Calculated properties

[PBEsol+D3] CsBrF2 in C2/m: highest Γ-point phonon frequency of the simulation cell = 457.6 cm^-1